First-principles data

triclinic KAgAuBr<sub>6</sub> in No. 1
functional: r2SCAN+rVV10 shifted to the HSE06 gap
α<sub>dir</sub>(589 nm): 14 per μm